Relaxed structures from a DFT study of Co at the coincidence interface of Rh(111) with bcc Ta(110)

They can include metastable forms and reference structures, such as a clean host or a free molecule. Learned potentials proposed many of the starting structures, and made any amorphous part.

A periodic cell (CoRh83Ta40, net moment 3.2 μB), relaxed in r2SCAN with the first 22 atoms held:
124
Lattice="-4.0309 6.9817 0 -6.7181 -6.9817 0 -1.6862 0.5122 24.852" pbc="T T T"
Ta -6.962 -2.056 20.617
Ta -7.423 0.761 20.642
Ta -2.049 0.761 20.642
Ta -5.618 4.926 20.617
Ta -9.33 -3.496 20.652
Ta -9.821 -0.754 20.651
Ta -4.446 -0.754 20.651
Ta -10.343 2.073 20.652
Ta -4.969 2.073 20.652
Ta -7.986 3.486 20.652
Rh -5.959 -2.443 22.842
Rh -4.616 4.539 22.842
Rh -7.479 -4.71 22.873
Rh -8.701 -2.368 22.888
Rh -7.414 -0.171 22.936
Rh -8.74 2.199 22.877
Rh -3.366 2.199 22.877
Rh -6.136 2.272 22.873
Rh -7.358 4.614 22.888
Rh -6.07 6.811 22.936
Rh -10.134 -0.016 22.974
Rh -4.759 -0.016 22.974
Rh -7.066 -6.048 0.294
Rh -8.38 -3.72 0.295
Rh -5.703 -3.694 0.271
Rh -9.743 -1.39 0.299
Rh -7.087 -1.359 0.313
Rh -4.368 -1.389 0.302
Rh -1.711 -1.359 0.313
Rh -5.723 0.932 0.3
Rh -8.424 0.982 0.316
Rh -3.05 0.982 0.316
Rh -7.037 3.262 0.297
Rh -4.36 3.287 0.271
Rh -7.056 -4.477 2.481
Rh -8.407 -2.155 2.486
Rh -5.721 -2.152 2.486
Rh -3.032 -2.154 2.487
Rh -9.755 0.175 2.485
Rh -7.07 0.18 2.491
Rh -4.377 0.176 2.493
Rh -1.692 0.182 2.487
Rh -8.403 2.515 2.485
Rh -5.712 2.505 2.481
Rh -3.028 2.516 2.483
Rh -4.377 4.83 2.489
Rh -5.719 -5.253 4.674
Rh -7.066 -2.928 4.68
Rh -4.374 -2.926 4.682
Rh -8.403 -0.597 4.672
Rh -5.72 -0.6 4.677
Rh -3.033 -0.596 4.673
Rh -7.06 1.732 4.678
Rh -4.375 1.729 4.669
Rh -1.688 1.73 4.677
Rh -5.718 4.055 4.68
Rh -3.033 4.055 4.682
Rh -4.376 6.381 4.679
Rh -7.065 -6.027 6.869
Rh -8.419 -3.701 6.877
Rh -5.721 -3.711 6.871
Rh -9.758 -1.377 6.882
Rh -7.061 -1.379 6.865
Rh -4.368 -1.366 6.867
Rh -8.403 0.95 6.868
Rh -5.714 0.958 6.868
Rh -3.03 0.956 6.87
Rh -7.066 3.282 6.873
Rh -4.38 3.287 6.886
Rh -5.705 5.598 6.877
Rh -5.697 -2.179 9.035
Rh -1.652 0.139 9.034
Rh -9.762 0.18 9.047
Rh -7.042 0.156 9.036
Co -4.356 4.796 9.011
Rh -7.091 -4.459 9.056
Rh -8.417 -2.13 9.058
Rh -3.017 -2.138 9.054
Rh -4.377 0.198 9.05
Rh -8.417 2.498 9.081
Rh -5.735 2.54 9.053
Rh -3.056 2.52 9.082
Rh -5.672 -0.671 11.226
Rh -4.327 6.273 11.206
Rh -9.661 -2.965 11.33
Rh -4.29 -2.967 11.336
Rh -7.057 -2.892 11.321
Rh -8.398 -0.526 11.258
Rh -3.011 -0.524 11.253
Rh -9.849 1.745 11.344
Rh -7.104 1.675 11.307
Rh -1.721 1.676 11.304
Rh -4.47 1.756 11.349
Rh -5.708 4.089 11.303
Ta -7.819 -4.157 13.539
Ta -11.348 0.083 13.526
Ta -5.977 0.084 13.546
Ta -6.473 2.829 13.536
Ta -4.113 4.237 13.542
Ta -5.456 -2.742 13.551
Ta -8.374 -1.432 13.558
Ta -2.996 -1.432 13.555
Ta -8.838 1.386 13.575
Ta -3.463 1.38 13.576
Ta -6.337 -4.871 15.935
Ta -9.322 -3.468 15.915
Ta -6.897 -2.085 15.921
Ta -9.855 -0.677 15.907
Ta -4.478 -0.678 15.912
Ta -7.419 0.715 15.926
Ta -2.042 0.715 15.924
Ta -4.994 2.111 15.935
Ta -7.978 3.514 15.918
Ta -5.552 4.899 15.916
Ta -7.818 -4.184 18.277
Ta -5.43 -2.78 18.258
Ta -8.381 -1.385 18.269
Ta -3.005 -1.384 18.269
Ta -11.319 0.009 18.283
Ta -5.944 0.01 18.284
Ta -8.901 1.414 18.277
Ta -3.526 1.415 18.276
Ta -6.475 2.798 18.278
Ta -4.087 4.201 18.256

A periodic cell (CoRh83Ta40, net moment 3.1 μB), relaxed in r2SCAN with the first 22 atoms held:
124
Lattice="-4.0309 6.9817 0 -6.7181 -6.9817 0 -1.6862 0.5122 24.852" pbc="T T T"
Ta -6.962 -2.056 20.617
Ta -7.423 0.761 20.642
Ta -2.049 0.761 20.642
Ta -5.618 4.926 20.617
Ta -9.33 -3.496 20.652
Ta -9.821 -0.754 20.651
Ta -4.446 -0.754 20.651
Ta -10.343 2.073 20.652
Ta -4.969 2.073 20.652
Ta -7.986 3.486 20.652
Rh -5.959 -2.443 22.842
Rh -4.616 4.539 22.842
Rh -7.479 -4.71 22.873
Rh -8.701 -2.368 22.888
Rh -7.414 -0.171 22.936
Rh -8.74 2.199 22.877
Rh -3.366 2.199 22.877
Rh -6.136 2.272 22.873
Rh -7.358 4.614 22.888
Rh -6.07 6.811 22.936
Rh -10.134 -0.016 22.974
Rh -4.759 -0.016 22.974
Rh -7.063 -6.045 0.298
Rh -8.378 -3.718 0.301
Rh -5.701 -3.692 0.271
Rh -9.74 -1.388 0.3
Rh -7.084 -1.357 0.314
Rh -4.365 -1.388 0.299
Rh -1.708 -1.356 0.314
Rh -5.72 0.935 0.296
Rh -8.42 0.985 0.316
Rh -3.047 0.985 0.316
Rh -7.033 3.265 0.295
Rh -4.357 3.29 0.271
Rh -7.047 -4.473 2.488
Rh -8.401 -2.15 2.488
Rh -5.714 -2.147 2.485
Rh -3.026 -2.15 2.487
Rh -9.748 0.179 2.486
Rh -7.062 0.185 2.49
Rh -4.374 0.178 2.485
Rh -1.688 0.185 2.487
Rh -8.396 2.518 2.484
Rh -5.707 2.509 2.48
Rh -3.025 2.518 2.488
Rh -4.372 4.835 2.487
Rh -5.711 -5.245 4.671
Rh -7.055 -2.924 4.674
Rh -4.369 -2.922 4.683
Rh -8.395 -0.592 4.678
Rh -5.712 -0.592 4.678
Rh -3.024 -0.593 4.678
Rh -7.053 1.734 4.677
Rh -4.364 1.739 4.668
Rh -1.678 1.736 4.675
Rh -5.712 4.058 4.68
Rh -3.022 4.062 4.683
Rh -4.366 6.389 4.679
Rh -7.049 -6.012 6.866
Rh -8.401 -3.692 6.875
Rh -5.714 -3.703 6.871
Rh -9.731 -1.363 6.869
Rh -7.047 -1.356 6.882
Rh -4.364 -1.366 6.869
Rh -8.383 0.955 6.883
Rh -5.718 0.958 6.879
Rh -3.023 0.962 6.865
Rh -7.062 3.284 6.876
Rh -4.368 3.275 6.872
Rh -5.702 5.611 6.868
Rh -5.696 -2.153 9.032
Co -7.022 0.173 9.01
Rh -4.38 0.205 9.049
Rh -1.649 0.169 9.039
Rh -4.342 4.812 9.038
Rh -7.075 -4.444 9.053
Rh -8.379 -2.096 9.055
Rh -3.019 -2.123 9.057
Rh -9.74 0.197 9.051
Rh -8.405 2.491 9.077
Rh -5.746 2.512 9.054
Rh -3.039 2.502 9.08
Rh -5.666 -0.646 11.199
Rh -8.348 -0.502 11.241
Rh -4.305 6.32 11.234
Rh -9.658 -2.948 11.327
Rh -7.05 -2.87 11.322
Rh -4.281 -2.949 11.33
Rh -3.003 -0.513 11.262
Rh -7.083 1.68 11.283
Rh -1.717 1.689 11.307
Rh -9.827 1.766 11.343
Rh -5.71 4.108 11.321
Rh -4.462 1.764 11.353
Ta -7.83 -4.163 13.544
Ta -5.469 -2.755 13.545
Ta -8.402 -1.442 13.543
Ta -11.369 0.073 13.548
Ta -6.003 0.066 13.533
Ta -6.491 2.808 13.535
Ta -4.13 4.221 13.546
Ta -3.012 -1.448 13.554
Ta -8.855 1.373 13.577
Ta -3.476 1.369 13.58
Ta -6.348 -4.88 15.939
Ta -9.336 -3.477 15.917
Ta -6.911 -2.094 15.915
Ta -9.865 -0.689 15.912
Ta -4.493 -0.689 15.906
Ta -7.429 0.704 15.922
Ta -2.055 0.706 15.928
Ta -5.005 2.102 15.935
Ta -7.99 3.504 15.915
Ta -5.565 4.887 15.919
Ta -7.825 -4.188 18.279
Ta -5.437 -2.786 18.256
Ta -8.385 -1.39 18.269
Ta -3.012 -1.39 18.268
Ta -11.324 0.004 18.285
Ta -5.95 0.003 18.282
Ta -8.905 1.41 18.277
Ta -3.533 1.409 18.277
Ta -6.481 2.792 18.277
Ta -4.093 4.196 18.257

A periodic cell (CoRh83Ta40, net moment 2.9 μB), relaxed in r2SCAN with the first 22 atoms held:
124
Lattice="-4.0309 6.9817 0 -6.7181 -6.9817 0 -1.6862 0.5122 24.852" pbc="T T T"
Ta -6.962 -2.056 20.617
Ta -7.423 0.761 20.642
Ta -2.049 0.761 20.642
Ta -5.618 4.926 20.617
Ta -9.33 -3.496 20.652
Ta -9.821 -0.754 20.651
Ta -4.446 -0.754 20.651
Ta -10.343 2.073 20.652
Ta -4.969 2.073 20.652
Ta -7.986 3.486 20.652
Rh -5.959 -2.443 22.842
Rh -4.616 4.539 22.842
Rh -7.479 -4.71 22.873
Rh -8.701 -2.368 22.888
Rh -7.414 -0.171 22.936
Rh -8.74 2.199 22.877
Rh -3.366 2.199 22.877
Rh -6.136 2.272 22.873
Rh -7.358 4.614 22.888
Rh -6.07 6.811 22.936
Rh -10.134 -0.016 22.974
Rh -4.759 -0.016 22.974
Rh -7.069 -6.033 0.296
Rh -8.382 -3.704 0.296
Rh -5.707 -3.679 0.271
Rh -9.745 -1.374 0.301
Rh -4.371 -1.374 0.3
Rh -7.089 -1.343 0.313
Rh -1.715 -1.344 0.313
Rh -5.726 0.949 0.297
Rh -8.427 0.998 0.314
Rh -3.053 0.998 0.314
Rh -7.039 3.278 0.295
Rh -4.363 3.303 0.269
Rh -7.06 -4.45 2.48
Rh -8.41 -2.127 2.487
Rh -5.724 -2.124 2.488
Rh -3.036 -2.126 2.487
Rh -9.758 0.203 2.485
Rh -7.072 0.208 2.488
Rh -4.384 0.203 2.487
Rh -1.698 0.207 2.486
Rh -8.406 2.542 2.484
Rh -5.716 2.531 2.48
Rh -3.034 2.541 2.482
Rh -4.382 4.858 2.486
Rh -5.724 -5.213 4.67
Rh -7.069 -2.891 4.679
Rh -4.38 -2.89 4.683
Rh -8.41 -0.562 4.674
Rh -5.724 -0.56 4.682
Rh -3.038 -0.56 4.675
Rh -7.066 1.769 4.676
Rh -4.382 1.769 4.674
Rh -1.692 1.769 4.672
Rh -5.726 4.091 4.678
Rh -3.038 4.091 4.68
Rh -4.381 6.421 4.677
Rh -7.068 -5.977 6.857
Rh -8.422 -3.654 6.873
Rh -5.727 -3.666 6.871
Rh -9.752 -1.324 6.865
Rh -7.063 -1.332 6.869
Rh -4.376 -1.324 6.874
Rh -8.405 1.004 6.86
Rh -5.726 1.005 6.873
Rh -3.044 1.006 6.86
Rh -7.074 3.329 6.877
Rh -4.389 3.319 6.866
Rh -5.721 5.651 6.863
Rh -5.711 -2.126 9.049
Rh -1.681 0.225 9.027
Rh -9.761 0.253 9.042
Rh -7.1 -4.404 9.055
Rh -8.408 -2.078 9.051
Rh -3.031 -2.073 9.058
Rh -7.05 0.214 9.052
Rh -4.388 0.256 9.067
Rh -8.425 2.555 9.086
Rh -5.754 2.582 9.072
Rh -3.063 2.564 9.083
Rh -4.368 4.871 9.053
Co -4.347 6.431 11.024
Rh -5.683 -0.609 11.226
Rh -4.296 -2.892 11.324
Rh -9.705 -2.848 11.313
Rh -7.09 -2.827 11.345
Rh -8.447 -0.455 11.294
Rh -3.006 -0.455 11.283
Rh -7.135 1.734 11.311
Rh -1.757 1.739 11.291
Rh -9.885 1.799 11.373
Rh -4.487 1.849 11.389
Rh -5.696 4.244 11.389
Ta -7.774 -4.271 13.542
Ta -11.345 -0.038 13.456
Ta -5.462 -2.788 13.55
Ta -8.368 -1.516 13.552
Ta -3.006 -1.49 13.567
Ta -5.994 0.042 13.56
Ta -8.857 1.325 13.582
Ta -3.464 1.319 13.585
Ta -6.482 2.771 13.556
Ta -4.1 4.138 13.569
Ta -6.338 -4.923 15.941
Ta -9.313 -3.53 15.912
Ta -6.901 -2.134 15.924
Ta -9.866 -0.735 15.889
Ta -4.485 -0.724 15.92
Ta -7.432 0.666 15.931
Ta -2.029 0.652 15.906
Ta -7.987 3.47 15.922
Ta -5.556 4.839 15.932
Ta -4.999 2.06 15.951
Ta -7.819 -4.212 18.275
Ta -5.434 -2.801 18.261
Ta -8.385 -1.412 18.265
Ta -3.007 -1.409 18.272
Ta -11.319 -0.021 18.28
Ta -5.947 -0.012 18.289
Ta -8.907 1.389 18.277
Ta -3.523 1.388 18.278
Ta -6.479 2.774 18.286
Ta -4.087 4.172 18.259

A periodic cell (CoRh83Ta40, net moment 3.1 μB), relaxed in r2SCAN with the first 22 atoms held:
124
Lattice="-4.0309 6.9817 0 -6.7181 -6.9817 0 -1.6862 0.5122 24.852" pbc="T T T"
Ta -6.962 -2.056 20.617
Ta -7.423 0.761 20.642
Ta -2.049 0.761 20.642
Ta -5.618 4.926 20.617
Ta -9.33 -3.496 20.652
Ta -9.821 -0.754 20.651
Ta -4.446 -0.754 20.651
Ta -10.343 2.073 20.652
Ta -4.969 2.073 20.652
Ta -7.986 3.486 20.652
Rh -5.959 -2.443 22.842
Rh -4.616 4.539 22.842
Rh -7.479 -4.71 22.873
Rh -8.701 -2.368 22.888
Rh -7.414 -0.171 22.936
Rh -8.74 2.199 22.877
Rh -3.366 2.199 22.877
Rh -6.136 2.272 22.873
Rh -7.358 4.614 22.888
Rh -6.07 6.811 22.936
Rh -10.134 -0.016 22.974
Rh -4.759 -0.016 22.974
Rh -7.065 -6.044 0.296
Rh -8.379 -3.716 0.297
Rh -5.703 -3.691 0.27
Rh -9.741 -1.387 0.3
Rh -7.086 -1.355 0.313
Rh -4.367 -1.386 0.299
Rh -1.711 -1.354 0.315
Rh -5.722 0.937 0.296
Rh -8.423 0.986 0.314
Rh -3.048 0.984 0.32
Rh -7.035 3.266 0.296
Rh -4.359 3.291 0.271
Rh -7.053 -4.469 2.48
Rh -8.405 -2.146 2.49
Rh -5.72 -2.146 2.485
Rh -3.031 -2.147 2.488
Rh -9.751 0.183 2.484
Rh -7.068 0.188 2.486
Rh -4.38 0.182 2.489
Rh -1.69 0.189 2.494
Rh -8.402 2.522 2.483
Rh -5.71 2.512 2.481
Rh -3.028 2.522 2.484
Rh -4.375 4.837 2.486
Rh -5.717 -5.242 4.674
Rh -7.063 -2.918 4.68
Rh -4.375 -2.918 4.682
Rh -8.403 -0.59 4.679
Rh -5.715 -0.587 4.67
Rh -3.03 -0.589 4.677
Rh -7.059 1.739 4.676
Rh -4.372 1.743 4.674
Rh -1.685 1.739 4.672
Rh -5.717 4.065 4.68
Rh -3.029 4.066 4.682
Rh -4.375 6.395 4.67
Rh -7.06 -6.012 6.866
Rh -8.412 -3.676 6.886
Rh -5.724 -3.699 6.873
Rh -9.732 -1.367 6.881
Rh -7.065 -1.373 6.877
Rh -4.372 -1.359 6.865
Rh -8.404 0.964 6.871
Rh -5.717 0.966 6.868
Rh -3.024 0.966 6.869
Rh -7.066 3.294 6.875
Rh -4.372 3.284 6.87
Rh -5.706 5.621 6.866
Rh -5.708 -2.16 9.034
Co -8.399 -2.115 9.038
Rh -9.741 0.189 9.046
Rh -7.047 0.16 9.037
Rh -1.655 0.181 9.036
Rh -4.339 4.811 9.036
Rh -7.095 -4.421 9.055
Rh -3.024 -2.113 9.054
Rh -4.383 0.206 9.05
Rh -8.422 2.511 9.082
Rh -5.739 2.539 9.057
Rh -3.036 2.525 9.078
Rh -5.675 -0.647 11.222
Rh -4.324 6.338 11.215
Rh -9.663 -2.917 11.299
Rh -7.074 -2.851 11.315
Rh -4.297 -2.937 11.32
Rh -8.394 -0.501 11.256
Rh -3.016 -0.494 11.261
Rh -7.111 1.702 11.303
Rh -1.734 1.711 11.302
Rh -5.72 4.12 11.327
Rh -9.848 1.786 11.357
Rh -4.474 1.783 11.362
Ta -7.814 -4.18 13.543
Ta -5.464 -2.76 13.541
Ta -11.359 0.062 13.544
Ta -5.985 0.069 13.548
Ta -6.474 2.81 13.541
Ta -4.112 4.219 13.534
Ta -8.375 -1.455 13.55
Ta -3.006 -1.45 13.553
Ta -8.844 1.366 13.577
Ta -3.468 1.367 13.583
Ta -6.34 -4.885 15.937
Ta -9.328 -3.483 15.913
Ta -6.902 -2.098 15.916
Ta -9.858 -0.696 15.907
Ta -4.484 -0.693 15.912
Ta -7.424 0.702 15.926
Ta -2.047 0.701 15.927
Ta -4.999 2.098 15.94
Ta -7.984 3.501 15.914
Ta -5.56 4.883 15.918
Ta -7.821 -4.19 18.277
Ta -5.433 -2.787 18.256
Ta -8.383 -1.392 18.267
Ta -3.008 -1.392 18.269
Ta -11.321 0.002 18.284
Ta -5.947 0.002 18.285
Ta -8.904 1.408 18.277
Ta -3.529 1.408 18.278
Ta -6.478 2.791 18.278
Ta -4.09 4.195 18.256

A periodic cell (CoRh83Ta40, net moment 3.1 μB), relaxed in r2SCAN with the first 22 atoms held:
124
Lattice="-4.0309 6.9817 0 -6.7181 -6.9817 0 -1.6862 0.5122 24.852" pbc="T T T"
Ta -6.962 -2.056 20.617
Ta -7.423 0.761 20.642
Ta -2.049 0.761 20.642
Ta -5.618 4.926 20.617
Ta -9.33 -3.496 20.652
Ta -9.821 -0.754 20.651
Ta -4.446 -0.754 20.651
Ta -10.343 2.073 20.652
Ta -4.969 2.073 20.652
Ta -7.986 3.486 20.652
Rh -5.959 -2.443 22.842
Rh -4.616 4.539 22.842
Rh -7.479 -4.71 22.873
Rh -8.701 -2.368 22.888
Rh -7.414 -0.171 22.936
Rh -8.74 2.199 22.877
Rh -3.366 2.199 22.877
Rh -6.136 2.272 22.873
Rh -7.358 4.614 22.888
Rh -6.07 6.811 22.936
Rh -10.134 -0.016 22.974
Rh -4.759 -0.016 22.974
Rh -7.069 -6.047 0.295
Rh -8.382 -3.719 0.297
Rh -5.706 -3.694 0.274
Rh -9.744 -1.39 0.299
Rh -7.089 -1.358 0.313
Rh -4.369 -1.39 0.3
Rh -1.713 -1.358 0.313
Rh -5.724 0.934 0.296
Rh -8.426 0.984 0.318
Rh -3.052 0.983 0.316
Rh -7.038 3.263 0.297
Rh -4.362 3.288 0.27
Rh -7.061 -4.476 2.484
Rh -8.41 -2.151 2.488
Rh -3.035 -2.151 2.487
Rh -5.725 -2.149 2.486
Rh -9.758 0.177 2.485
Rh -7.071 0.183 2.487
Rh -4.383 0.177 2.488
Rh -1.697 0.182 2.486
Rh -8.405 2.518 2.49
Rh -5.713 2.507 2.48
Rh -3.033 2.517 2.484
Rh -4.381 4.833 2.486
Rh -5.725 -5.248 4.673
Rh -7.067 -2.923 4.68
Rh -4.381 -2.927 4.677
Rh -8.409 -0.594 4.678
Rh -5.722 -0.594 4.676
Rh -3.037 -0.595 4.678
Rh -7.067 1.735 4.67
Rh -4.379 1.733 4.676
Rh -1.69 1.735 4.672
Rh -5.726 4.056 4.681
Rh -3.037 4.056 4.682
Rh -4.382 6.386 4.678
Rh -7.072 -6.019 6.865
Rh -8.421 -3.7 6.876
Rh -5.726 -3.708 6.871
Rh -9.75 -1.367 6.87
Rh -7.059 -1.372 6.865
Rh -4.378 -1.354 6.881
Rh -8.406 0.964 6.865
Rh -5.715 0.954 6.878
Rh -3.045 0.951 6.88
Rh -7.077 3.286 6.874
Rh -4.386 3.27 6.874
Rh -5.721 5.607 6.87
Rh -5.701 -2.159 9.03
Rh -3.041 -2.103 9.049
Rh -7.034 0.164 9.033
Co -4.392 0.207 9.025
Rh -1.675 0.172 9.037
Rh -4.361 4.805 9.04
Rh -7.1 -4.454 9.056
Rh -8.403 -2.12 9.057
Rh -9.765 0.202 9.054
Rh -8.425 2.508 9.077
Rh -5.745 2.514 9.051
Rh -3.07 2.481 9.085
Rh -5.676 -0.636 11.189
Rh -3.064 -0.496 11.229
Rh -4.352 6.325 11.229
Rh -7.074 -2.866 11.326
Rh -4.308 -2.937 11.311
Rh -8.405 -0.505 11.267
Rh -7.113 1.694 11.306
Rh -1.748 1.688 11.317
Rh -4.484 1.763 11.35
Rh -2.966 4.04 11.321
Rh -5.732 4.113 11.321
Rh -9.861 1.771 11.359
Ta -7.808 -4.161 13.544
Ta -5.446 -2.748 13.545
Ta -2.983 -1.435 13.533
Ta -5.972 0.07 13.533
Ta -6.464 2.813 13.54
Ta -4.112 4.237 13.548
Ta -8.371 -1.439 13.558
Ta -11.34 0.082 13.552
Ta -8.835 1.382 13.58
Ta -3.462 1.382 13.577
Ta -6.333 -4.875 15.941
Ta -9.32 -3.47 15.92
Ta -6.891 -2.09 15.918
Ta -9.849 -0.683 15.916
Ta -4.472 -0.684 15.901
Ta -7.41 0.71 15.922
Ta -2.042 0.714 15.925
Ta -4.989 2.108 15.935
Ta -7.975 3.508 15.914
Ta -5.554 4.896 15.915
Ta -7.817 -4.185 18.28
Ta -5.428 -2.782 18.256
Ta -8.378 -1.386 18.269
Ta -3.004 -1.386 18.267
Ta -11.318 0.008 18.285
Ta -5.942 0.008 18.282
Ta -8.898 1.412 18.279
Ta -3.526 1.413 18.276
Ta -6.473 2.796 18.277
Ta -4.086 4.2 18.257

A periodic cell (CoRh83Ta40, net moment 3.2 μB), relaxed in r2SCAN with the first 22 atoms held:
124
Lattice="-4.0309 6.9817 0 -6.7181 -6.9817 0 -1.6862 0.5122 24.852" pbc="T T T"
Ta -6.962 -2.056 20.617
Ta -7.423 0.761 20.642
Ta -2.049 0.761 20.642
Ta -5.618 4.926 20.617
Ta -9.33 -3.496 20.652
Ta -9.821 -0.754 20.651
Ta -4.446 -0.754 20.651
Ta -10.343 2.073 20.652
Ta -4.969 2.073 20.652
Ta -7.986 3.486 20.652
Rh -5.959 -2.443 22.842
Rh -4.616 4.539 22.842
Rh -7.479 -4.71 22.873
Rh -8.701 -2.368 22.888
Rh -7.414 -0.171 22.936
Rh -8.74 2.199 22.877
Rh -3.366 2.199 22.877
Rh -6.136 2.272 22.873
Rh -7.358 4.614 22.888
Rh -6.07 6.811 22.936
Rh -10.134 -0.016 22.974
Rh -4.759 -0.016 22.974
Rh -7.068 -6.047 0.296
Rh -8.381 -3.718 0.296
Rh -5.705 -3.692 0.271
Rh -9.743 -1.388 0.3
Rh -7.087 -1.357 0.312
Rh -4.369 -1.388 0.3
Rh -1.712 -1.359 0.318
Rh -5.723 0.935 0.295
Rh -8.425 0.984 0.315
Rh -3.051 0.984 0.316
Rh -7.038 3.264 0.296
Rh -4.361 3.29 0.272
Rh -7.057 -4.474 2.483
Rh -3.036 -2.15 2.491
Rh -8.406 -2.15 2.486
Rh -5.724 -2.147 2.486
Rh -9.755 0.18 2.485
Rh -7.07 0.185 2.486
Rh -4.382 0.18 2.486
Rh -1.696 0.185 2.487
Rh -8.405 2.517 2.482
Rh -5.713 2.508 2.481
Rh -3.03 2.518 2.483
Rh -4.378 4.836 2.494
Rh -5.721 -5.245 4.672
Rh -7.067 -2.925 4.682
Rh -4.375 -2.921 4.675
Rh -8.409 -0.595 4.678
Rh -5.722 -0.596 4.678
Rh -3.032 -0.591 4.678
Rh -7.064 1.736 4.675
Rh -4.375 1.737 4.674
Rh -1.688 1.738 4.675
Rh -5.722 4.059 4.68
Rh -3.037 4.062 4.674
Rh -4.378 6.387 4.674
Rh -7.066 -6.006 6.876
Rh -8.402 -3.704 6.891
Rh -5.733 -3.712 6.877
Rh -9.749 -1.367 6.87
Rh -7.062 -1.377 6.869
Rh -4.375 -1.368 6.869
Rh -8.411 0.96 6.869
Rh -5.721 0.965 6.868
Rh -3.028 0.963 6.866
Rh -7.076 3.289 6.871
Rh -4.376 3.283 6.869
Rh -5.713 5.61 6.869
Co -7.1 -4.447 9.044
Rh -5.721 -2.194 9.037
Rh -9.769 0.225 9.049
Rh -7.045 0.168 9.037
Rh -4.385 0.206 9.049
Rh -1.662 0.191 9.037
Rh -4.355 4.814 9.034
Rh -8.396 -2.14 9.052
Rh -3.036 -2.123 9.055
Rh -8.434 2.509 9.075
Rh -5.749 2.533 9.057
Rh -3.039 2.501 9.079
Rh -5.691 -0.653 11.216
Rh -4.344 6.335 11.214
Rh -9.678 -2.943 11.319
Rh -7.077 -2.872 11.323
Rh -4.312 -2.948 11.322
Rh -8.409 -0.502 11.256
Rh -3.036 -0.505 11.258
Rh -7.12 1.69 11.308
Rh -1.746 1.696 11.308
Rh -9.875 1.782 11.335
Rh -5.732 4.112 11.322
Rh -4.485 1.77 11.362
Ta -7.807 -4.17 13.543
Ta -5.457 -2.749 13.548
Ta -11.349 0.069 13.546
Ta -5.976 0.075 13.544
Ta -6.472 2.814 13.544
Ta -4.112 4.226 13.546
Ta -8.37 -1.442 13.551
Ta -2.997 -1.443 13.553
Ta -8.845 1.379 13.563
Ta -3.459 1.375 13.579
Ta -6.334 -4.879 15.935
Ta -9.322 -3.476 15.917
Ta -6.898 -2.089 15.918
Ta -9.851 -0.687 15.909
Ta -4.478 -0.685 15.911
Ta -7.419 0.709 15.925
Ta -2.041 0.708 15.926
Ta -4.993 2.103 15.938
Ta -7.98 3.506 15.917
Ta -5.554 4.889 15.919
Ta -7.818 -4.187 18.278
Ta -5.431 -2.784 18.257
Ta -8.38 -1.388 18.268
Ta -3.005 -1.388 18.27
Ta -11.318 0.006 18.284
Ta -5.944 0.005 18.284
Ta -8.9 1.411 18.277
Ta -3.526 1.411 18.278
Ta -6.475 2.794 18.278
Ta -4.087 4.197 18.257
